According to r2SCAN meta-GGA, Mg8NiPt2 (Immm) has an ε″ (interband, 3 eV) of 9.1 and an ε″ (interband, 5 eV) of 3.1.
At the r2SCAN meta-GGA level, orthorhombic Ba6AgZn5 (Cmmm) shows a ρλ along the worst axis of 20.6 ×10⁻¹⁶ Ω m².